Calculated properties

| crystal | symmetry | case | method | remark | result |
|---|---|---|---|---|---|
| CrCo2Si | Fm-3m | - | AM05 | doubtful: the average over energy may be far from the value at the Fermi level itself, and can even change the other way | spin polarization around the Fermi energy 65.99 % |
| Al2AgCo | P4/mmm | (110)-oriented surface, thickness t = 6.1 Å | PBEsol | doubtful | spin polarization around the Fermi energy -20.63 % |
| HfVO4 | Cmmm | (010) surface, 13.3 Å film | revPBE | doubtful | spin polarization around the Fermi energy 100 % |
| Au | - | (111) film, about 9 Å thick, with Fe for the outermost Au | revPBE | - | spin polarization around the Fermi energy -52.14 %; highest spin magnetic moment among all atomic sites 3.128 Bohr magnetons |
| CuPt2Co | Pmmm | (110)-oriented surface, thickness t = 8.6 Å | revPBE | doubtful | spin polarization around the Fermi energy -51.29 % |
| MoTaTe4 | P-6m2 | Fe_Mo, 1-in-4 replacement | WC | - | spin polarization around the Fermi energy 10.94 %; net spin magnetization integrated over the cell 1.415 Bohr magnetons; highest spin magnetic moment among all atomic sites 1.681 Bohr magnetons |
| cobalt aluminide | P213 | Co_Al^×, 32 atoms per supercell | PBE | - | spin polarization around the Fermi energy -19.41 %; net spin magnetization integrated over the cell 8.017 Bohr magnetons; highest spin magnetic moment among all atomic sites 1.546 Bohr magnetons |
| CrZrTi3N5 | Cm | - | optB86b-vdW | - | spin polarization around the Fermi energy 2.37 %; highest spin magnetic moment among all atomic sites 1.775 Bohr magnetons |